r2SCAN meta-GGA run on bismuth indium sulfide (Bi3In5S12) (C2/m, no. 12) finished: formation energy = -0.63 eV/atom
r2SCAN meta-GGA run on orthorhombic yttrium tungstate finished: formation energy = -2.85 eV/atom; vs measured: formation enthalpy = -4740 kJ/mol
r2SCAN meta-GGA run on CaYRhPd (F-43m) finished: formation energy = -0.70 eV/atom
r2SCAN meta-GGA run on tungsten diarsenide (WAs2) (C2/m, no. 12) finished: formation energy = -0.07 eV/atom
r2SCAN meta-GGA run on strontium copper oxide (Sr2Cu3O5) (Cmmm, no. 65) finished: formation energy = -1.70 eV/atom
r2SCAN meta-GGA run on IrAs2.25P0.75 (Im-3), random alloy finished: formation energy = -0.54 eV/atom
r2SCAN+rVV10 run on Mo2Se3S (P3m1) finished: formation energy = -0.81 eV/atom
r2SCAN meta-GGA run on ZrTaN (P4/nmm) finished: formation energy = -1.27 eV/atom
r2SCAN meta-GGA run on Ca2Ga0.5Al1.5O5 (Ima2), random alloy finished: formation energy = -3.14 eV/atom
r2SCAN meta-GGA run on Cu2CdGeSe3S (Cm, no. 8) finished: formation energy = -0.44 eV/atom
r2SCAN meta-GGA run on FeSi0.5Ti0.5 (Pm-3m, no. 221), randomly substituted solid solution finished: formation energy = -0.37 eV/atom
r2SCAN+rVV10 run on Tl3As2Br9 (Cm, no. 8) finished: formation energy = -0.69 eV/atom
r2SCAN meta-GGA run on CaFe3CuAl8 (I4/mmm, no. 139), randomly substituted solid solution finished: formation energy = -0.29 eV/atom
r2SCAN meta-GGA run on Mo-Al compound MoAl3 (C2/m, no. 12) finished: formation energy = -0.35 eV/atom
r2SCAN+U run on copper vanadium oxide (Cu2V6O15) (P-1, no. 2) finished: formation energy = -2.13 eV/atom
r2SCAN meta-GGA run on Ba4Hf3O10 (I4/mmm) finished: formation energy = -3.56 eV/atom
r2SCAN meta-GGA run on CuV2O6 (P-1) finished: formation energy = -2.12 eV/atom
r2SCAN meta-GGA run on In0.35Sc0.65TaO4 (P2/c, no. 13), randomly substituted solid solution finished: formation energy = -3.18 eV/atom
r2SCAN meta-GGA run on calcium palladium vanadium oxide (CaPd3V4O12) (Im-3, no. 204) finished: formation energy = -2.05 eV/atom
r2SCAN meta-GGA run on Nb0.722Cr0.278Si2 (P6222, no. 180), randomly substituted solid solution finished: formation energy = -0.40 eV/atom
r2SCAN+rVV10 run on Sr1.125Ca1.875SiO (Pnma), random alloy (remark: The cell didn't keep the structure that is given, since the atoms of one kind of site moved 0.30 Å together, so its values are those of a distorted form) finished: formation energy = -1.60 eV/atom
r2SCAN meta-GGA run on Fe-Al compound FeAl6 (Cmcm, no. 63) finished: formation energy = -0.13 eV/atom
r2SCAN+rVV10 run on MoSe1.778S0.222 (P63/mmc), random alloy finished: formation energy = -0.78 eV/atom
r2SCAN meta-GGA run on Nb0.25Cr0.75 (Im-3m), random alloy finished: formation energy = 0.16 eV/atom